DFT results

We ran DFT (PBE) on ε-Fe and found that its density of states within about 0.2 eV of the Fermi level is 1.182 states/eV per atom and its mean Fermi velocity is 3.688 10⁵ m/s.

We ran DFT-LDA on InB4As5 (#160) (remark: doubtful) and found that its density of states within about 0.2 eV of the Fermi level is 0.228 states/eV per atom.

We ran r2SCAN meta-GGA on CoAl (#12) (without spin polarization) and found that its density of states within about 0.2 eV of the Fermi level is 0.714 states/eV per atom.

When an isolated sheet of LaTe3 (biaxially strained in plane by +1%) is calculated with revPBE (remark: doubtful), the density of states within about 0.2 eV of the Fermi level is 0.254 states/eV per atom.

When Pt2Al3 (#164) (15 GPa) is calculated with DFT (PBE), the density of states within about 0.2 eV of the Fermi level is 0.163 states/eV per atom.

When WCrN (#129) (under uniaxial strain of +1% in the [110] direction) is calculated with DFT (PBE), the density of states within about 0.2 eV of the Fermi level is 0.520 states/eV per atom, the energy relative to the unstrained cell is 1.648 meV/atom and the uniaxial stress, positive in tension is 5.361 GPa.

When CoPt3Ge4 (#6) (under biaxial strain of +0.75% in the (001) plane) is calculated with DFT (PBE) (remark: doubtful: the average over energy may be far from the value at the Fermi level itself, and can even change the other way), the density of states within about 0.2 eV of the Fermi level is 0.365 states/eV per atom.

When PbGe2SiTe5 (#156) is calculated with rev-vdW-DF2 (remark: doubtful), the density of states within about 0.2 eV of the Fermi level is 0.451 states/eV per atom.

When Mn3Cu3Sn2 (#99) is calculated with DFT (PBEsol), the density of states within about 0.2 eV of the Fermi level is 0.668 states/eV per atom, the spin polarisation near the Fermi level is -18.20 % and the largest spin moment on one atom is 2.823 μB.

We ran DFT (PBEsol) on Ca2Pb3Si3 (P-4m2) and found that its density of states within about 0.2 eV of the Fermi level is 0.370 states/eV per atom.

We ran DFT (PBE) on KYGa2Sb2 (#25) (1.5 GPa) and found that its density of states within about 0.2 eV of the Fermi level is 0.349 states/eV per atom.

We ran DFT (PBEsol) on AuO2 (#225) and found that its density of states within about 0.2 eV of the Fermi level is 0.793 states/eV per atom, its mean Fermi velocity is 3.375 10⁵ m/s and its energy relative to the Fd-3m structure is 154.0 meV/atom.